Calculations on the post-reaction complex for the gas-phase ligand metathesis CoCl$_{2}$ + SiH$_{2}$I$_{2}$ → CoClI + SiH$_{2}$ClI (quartet) with ωB97X-D3(BJ) yield a distance between the Co and Cl atoms whose bond is broken in the reaction of 5.61 Å, a Co-Cl MBO (bond broken on reaction) of 0.00, a distance between the Si and I atoms whose bond is broken in the reaction of 5.97 Å, a Si-I MBO (bond broken on reaction) of 0.00, a Co-I internuclear distance for the bond formed in going from reactants to products of 2.45 Å and a bond order (Mayer) of the Co–I bond formed on going from reactants to products of 1.14.
With ωB97X-D3(BJ), we obtain for the transition state of the gas-phase ligand exchange Co(tmeda)Cl2 + SiH2Cl2 → CoH(tmeda)Cl + SiHCl3 (quartet path; tmeda: tetramethylethylenediamine) an interatomic distance R(Co-Cl) of the cleaving bond of 2.56 Å, a Co-Cl Mayer bond order (breaking bond) of 0.30, an interatomic distance R(Si-H) of the cleaving bond of 1.60 Å, a Si-H Mayer bond order (breaking bond) of 0.58, an interatomic distance R(Co-H) of the incipient bond of 1.72 Å and a Co–H Mayer bond order (forming bond) of 0.38.